A neutral Al-on-Ga antisite in In3Ga2Al2As7 in I-4m2 (28-atom cell) was studied in DFT-HSE06, where its calculated largest E_g near the Fermi energy equals 1.264 eV and its calculated energy of the lowest unoccupied state relative to the highest occupied state equals 1.264 eV.